First-principles data

Compound & Symmetry & Method & Result \\
\hline
ZrTi$_{2}$N & Cmmm, No. 65 & r²SCAN & elastic tensor component C$_{11}$ 301 GPa; elastic tensor component C$_{12}$ 87.2 GPa; elastic tensor component C$_{13}$ 68.6 GPa; elastic tensor component C$_{22}$ 280 GPa; elastic tensor component C$_{23}$ 54.8 GPa; elastic tensor component C$_{33}$ 334 GPa \\
BaCa$_{2}$Zn$_{6}$ & P6/mmm, No. 191 & r²SCAN & elastic tensor component C$_{11}$ 75.5 GPa; elastic tensor component C$_{12}$ 34.7 GPa; elastic tensor component C$_{13}$ 30.2 GPa; elastic tensor component C$_{33}$ 34.3 GPa; elastic tensor component C$_{44}$ 15.2 GPa \\
ZrCoSi & Pnma, No. 62 & r²SCAN & elastic tensor component C$_{44}$ 125 GPa; elastic tensor component C$_{55}$ 107 GPa; elastic tensor component C$_{66}$ 116 GPa \\
MnFeSi$_{2}$ & P2$_{1}$, No. 4 & r²SCAN & elastic tensor component C$_{44}$ 110 GPa; elastic tensor component C$_{55}$ 110 GPa; elastic tensor component C$_{66}$ 115 GPa; elastic tensor component C$_{15}$ 5.0 GPa; elastic tensor component C$_{25}$ 9.5 GPa; elastic tensor component C$_{35}$ -1.7 GPa \\